| Compound | Symmetry | Case | Theory | Result | experiment |
|---|---|---|---|---|---|
| ordered Zr0.5Ti0.5RuRhAl | P4mm | - | HSE06 | net spin moment 0.0 Bohr magnetons per atom | - |
| Sc2S3 (discandium trisulfide) | R-3c | - | r²SCAN+rVV10 | net spin moment 0.0 Bohr magnetons per atom | - |
| VMn2Co3Ge3(011) slab | Pnma | - | r²SCAN | WF 4.5 eV | - |
| Ru3OsGa4Al4 | P4mm | - | r²SCAN | volumetric mass density 8.83 g/cc; energy relative to competing phases 41 meV per atom; cohesive energy (E_coh) 4.93 eV atom⁻¹; DOS at EF 0.03 per eV per atom | - |
| Ca3InO4 | Pm-3m | - | r²SCAN | bulk modulus K 118 GPa | - |
| Ti2Al3Ge | Amm2 | - | r²SCAN | net spin moment 0.0 Bohr magnetons per atom | - |
| TiNb2Al | Ama2 | - | r²SCAN | formation energy per atom -0.2 eV atom⁻¹ | - |
| Y4BS3 | I4/mmm | - | PBEsol | net spin moment 0.0 Bohr magnetons per atom | - |
| ordered MoGe0.5Si0.5As | Cm | - | r²SCAN | modulus of rigidity (G) 103 GPa; Young's modulus E 252 GPa | - |
| Cs4Te3S3 | P1 | - | r²SCAN+rVV10 | orientation-averaged dn/dp 126.34 10⁻³ per GPa; highest photoelastic stress coefficient 153.2 per TPa; highest AO figure of merit for longitudinal acoustic waves 1226.28 10⁻¹⁵ s³/kg; largest Brillouin scattering figure of merit n⁷p²/ρv 8491 10⁻⁹ m² s/kg | - |
| MnCoB2 | Pmc21 | - | r²SCAN | bulk modulus K 256 GPa | - |
| HgZn2Al3 | P-3m1 | - | r²SCAN | volumetric mass density 6.79 g/cc; cohesive energy (E_coh) 2.26 eV atom⁻¹; DOS at EF 0.311 per eV per atom | - |
| Cu4ZnPt3O8 | C2/m | - | r²SCAN+U | net spin moment 0.0 Bohr magnetons per atom | - |
| LiNi6O7 | C2/m | double counting: following, bands: r2scan, kelvin: 600 | r²SCAN+DMFT at 600 K | relative change in ρ at one-tenth of the assumed scattering rate 6 %; κe(600 K) from paramagnetic DMFT 2.7 W/(m K) | - |
| Al2S3 | Cmc21 | - | HSE06 | formation energy per atom -1.2 eV atom⁻¹ | Al2S3 (P61): formation enthalpy = -172.9 kcal/mol (298 K, combustion microbomb calorimetry) |
| HgIn6Te4 | P-1 | - | G₀W₀@r²SCAN | band narrowing at EF from r2SCAN to G0W0 -1 %; G0W0 occupied bandwidth (r2SCAN starting point) 8.05 eV; quasiparticle renormalization factor Z at EF from G₀W₀ on top of r²SCAN 0.74 | - |